At the HISS+SOC level, SrAg2S2 (P-3m1) shows a V/N of 22 Å^3/atom.